According to DFT-r2SCAN, LaAlF6 (Fm-3m, No. 225) has a lowest optical-branch frequency at the BZ center (negative for an imaginary mode) of -27.35 cm⁻¹.